DFT results

cubic SrTiO3 (space group Pm-3m), Er on Sr's site | DFT-r2SCAN | Bader charge of the Er atom (defect charge +1) 2.23 e
Al₂MgO₄ spinel (space group Fd3̄m), Er(Mg) | DFT-r2SCAN | Bader charge of the Er atom (defect charge +1) 2.15 e
ZnMgSe₂ (space group P4̄m2), Er(Mg), chemically ordered alloy | r2SCAN+rVV10 | Bader charge of the Er atom (defect charge +1) 1.87 e
wurtzite InN (space group P63mc), Er on In's site | DFT-r2SCAN | Bader charge of the Er atom (defect charge 0) 1.94 e
zinc-blende AlP, Er(Al) | DFT-r2SCAN | Bader charge of the Er atom (defect charge 0) 1.73 e